Computed values

- ZrB2 (space group P6/mmm), AlB2-type structure, in shear on (0001) along [2-1-10], other stresses relaxed: r2SCAN meta-GGA (remark: past the first instability in r2SCAN) shortest Zr-B distance (among the unstrained crystal's neighbours, at the highest stress) 2.4 Å, longest Zr-B distance (among the unstrained crystal's neighbours, at the highest stress) 2.98 Å, shortest B-B distance (among the unstrained crystal's neighbours, at the highest stress) 1.81 Å, longest B-B distance (among the unstrained crystal's neighbours, at the highest stress) 1.82 Å